DFT results

We ran r2SCAN on SiGe (P-6m2) and found that its lowest optical phonon at the zone centre (negative if imaginary) is 66.89 cm⁻¹.
We ran WC on D019 WIr3 (P6_3/mmc) and found that its calculated band gap is 0.0 eV.
We ran PBEsol on Ti6SiSn2 (P-62m) and found that its volume is 17 Å³/atom.
We ran r2SCAN+SOC on Y3AgAl3Si2 (P-62m) and found that its volume is 20 Å³/atom.